Calculated properties

wurtz-kesterite copper zinc silicon sulfide; r2SCAN0; theoretical widest band gap in the vicinity of the Fermi level 4.053 eV; theoretical energy of the lowest unoccupied state relative to the highest occupied state 4.053 eV [measured: Cu2ZnSiS4 (wurtz-stannite, Pmn21): band gap = 2.97 eV (300 K, indirect)]
Cd<sub>4</sub>HgS<sub>2</sub>Se<sub>3</sub> [No. 8], Vac<sub>Se</sub><sup>×</sup> center (next to 3 Cd and 1 Hg), supercell of 30 atoms; PBEsol0; theoretical widest band gap in the vicinity of the Fermi level 1.535 eV; theoretical energy of the lowest unoccupied state relative to the highest occupied state 1.535 eV
trirutile Ta<sub>2</sub>VO<sub>6</sub>, Pt<sub>Ta</sub> center, substituted fraction x = 1/8; HSE06 hybrid DFT (remark: not the ground state; doubtful: the moment doesn't fit the electron count, so bands are partly filled on this k-mesh); theoretical widest band gap in the vicinity of the Fermi level 0.620 eV; theoretical energy of the lowest unoccupied state relative to the highest occupied state 0.000 eV; total spin magnetic moment of the cell 10 Bohr magnetons; maximum local spin moment 2.263 Bohr magnetons
beta′-molybdic oxide [No. 14], Te<sub>Mo</sub> center (site 1 of 2), substituted fraction x = 1/8; GW (G₀W₀@r2SCAN); theoretical widest band gap in the vicinity of the Fermi level 2.930 eV; theoretical energy of the lowest unoccupied state relative to the highest occupied state 2.930 eV [measured: undoped MoO3 (Pnma): band gap = 2.9 eV (crystalline)]